First-principles data

1. tetragonal Co4Ni2Al5In (I4/mmm, tetragonal): AM05 (remark: doubtful: it includes the strain energy of another functional's geometry) formation energy from the elements -0.49 eV atom⁻¹
2. orthorhombic Na2InGaH4 (Amm2, orthorhombic), +1.6% axial strain in the [001] direction: optB88-vdW atomic volume 16.4 A^3/atom
3. monoclinic K2LiScI3Br3 (Cm, monoclinic): r²SCAN formation energy from the elements -1.85 eV atom⁻¹
4. NiAs-type TiAs (P63/mmc), at 6 GPa: r²SCAN ρ(300 K) 31.5 μΩ·cm
5. cubic TiTaMnNi (F-43m, cubic), (001) in-plane biaxial strain of +1%: PET-MAD-S 1.6 (machine-learned potential) min. optical phonon freq. at Γ (imag. as negative) 82.83 cm⁻¹
6. cubic ordered Zr3In0.5Al0.5 (Pm-3, cubic): rev-vdW-DF2 atomic volume 21.5 A^3/atom
7. tetragonal Rh2ZnIn (P4/mmm, tetragonal), (110) in-plane biaxial strain of +2%: HSE average DOS within approximately ±0.2 eV of the Fermi level 0.275 states/eV per atom, mean magnitude of the group velocity on the Fermi surface 7.464 10⁵ m/s, E_strain 11.22 meV per atom, average in-plane normal stress (+ tensile, − compressive) 5.811 GPa
8. orthorhombic Zr3CuAu5Al3 (Imm2, orthorhombic): HSEsol+SOC calculated bandgap 0.00 eV
9. trigonal NaFeO6Cl (P312, trigonal): HSE mass per unit volume 3.575 g/cm^3, mean NN distance 1.756 angstrom, a 4.657 angstrom, unit cell dimension c 5.199 angstrom, ⟨dNN⟩ (Cl site, 6-fold coordination) 1.649 angstrom
10. rhombohedral CeNiO3 (R-3c, rhombohedral): PET-OMat-S (machine-learned potential) (remark: not the ground state) min. optical phonon freq. at Γ (imag. as negative) -85.35 cm⁻¹
11. hexagonal NaIBr2 (P63/mmc, hexagonal): GGA-PBEsol min. optical phonon freq. at Γ (imag. as negative) 11.91 cm⁻¹
12. W3MoS3Se5 (P3m1): HSE06+D3(BJ) atomic volume 18.1 A^3/atom
13. WPtCu (P4/nmm): LDA formation energy from the elements -0.16 eV atom⁻¹
14. SrCdSi (P63/mmc), on the lattice of SrAgSi: HSE calculated bandgap 0.00 eV
15. CaCu2O3 (Pmmn): BEEF-vdW average DOS within approximately ±0.4 eV of the Fermi level 0.319 states/eV per atom
16. orthorhombic Ba4Zn3CdSn4 (Imm2, orthorhombic): SOGGA (remark: doubtful: it includes the strain energy of another functional's geometry) excess enthalpy over a mechanical mixture of P63/mmc BaZnSn and P63/mmc BaCdSn 5.550 meV per atom
17. hexagonal Li5Pd (P-62m, hexagonal), in the unit cell of Mg5Pd: revTPSS average DOS within approximately ±0.2 eV of the Fermi level 0.358 states/eV per atom
18. orthorhombic La2PdCu (Amm2, orthorhombic): PET-OMAD-S (machine-learned potential) (remark: doubtful: it relaxed to a cell whose proportions differ from the given one's by over 8%) G_Hill 28.95 GPa, Young's modulus (Voigt–Reuss–Hill average) 74.84 GPa, Poisson's ratio from the Hill-averaged bulk and shear moduli 0.292, longitudinal sound velocity vl (polycrystalline) 3.572 km/s, transverse acoustic velocity vT in polycrystalline form 1.935 km/s, Debye temperature derived from elastic moduli 222.8 K
19. monoclinic Lu4S2TeSeH4 (C2/m, monoclinic): r²SCAN mass per unit volume 8.676 g/cm^3, mean NN distance 2.379 angstrom, a 16.75 angstrom, unit-cell parameter b 3.729 angstrom, unit cell dimension c 6.473 angstrom, angle β between the conventional lattice vectors a and c 112.7 degrees
20. MgLa2SiO6 (R-3): GGA-PBEsol min. optical phonon freq. at Γ (imag. as negative) 40.12 cm⁻¹, ⟨ε∞⟩ 4.741, polarization-averaged long-wavelength refractive index 2.178, linear birefringence (e-ray index minus o-ray index) -0.022
21. tetragonal SrLaYAg (P4mm, tetragonal): GGA-PBEsol second-order elastic constant C13 25.12 GPa, second-order elastic constant C33 37.45 GPa, second-order elastic constant C44 22.59 GPa, unscreened plasma energy averaged over polarisation directions 2.858 eV, intraband plasma frequency ωp (E ∥ ab) 2.914 eV, Drude ħω_p (c-axis component) 2.744 eV
22. rhombohedral InSbGeSe4 (R3m, rhombohedral): EV93 (remark: doubtful) effective mass of electrons 0.28 m_e
23. rutile GeO2 (P42/mnm, tetragonal), -2% axial strain in the [001] direction: rigid-ion Morse (force field) E_strain 5.792 meV per atom, uniaxial stress (+ tensile, − compressive) -10.03 GPa
24. Ta2V2W3 (R-3m): GGA-PBEsol K0 252 GPa
25. Sn2Ge5C (Cmm2): LDA atomic volume 21.3 A^3/atom
26. Ga2SbS4 (I4/m): MACE-MPA-0 (machine-learned potential) K0 15 GPa
27. tetragonal CdSnZn2Te4 (I-4, tetragonal): HSE calculated bandgap 0.89 eV
28. rhombohedral Ta2Co3Ni (R-3m, rhombohedral): HSE K0 257 GPa
29. La4Co3IrGe4 (I-42m): GGA-PBEsol net spin moment 0.09 Bohr magnetons per atom
30. RhVO4 (I41md): r²SCAN formation energy from the elements -1.83 eV atom⁻¹
31. rhombohedral NiPbF6 (R-3, rhombohedral): r²SCAN maximum spin magnetic moment on a single atom 1.745 Bohr magnetons
32. rhombohedral Sn4SSeTe2 (R3m, rhombohedral), pressurized to 3 GPa: r²SCAN a 4.276 angstrom, unit cell dimension c 41.50 angstrom, mass per unit volume 6.378 g/cm^3, mean NN distance 2.986 angstrom, ⟨dNN⟩ (Sn site, 6-fold coordination) 3.017 angstrom